## Ga3Al3As2P4 (space group #8)
AM05 results
remark: doubtful: it includes the strain energy of another functional's geometry
mixing energy relative to GaAlAs2 and GaAlP2 in the P1 structure: 6.761 meV atom⁻¹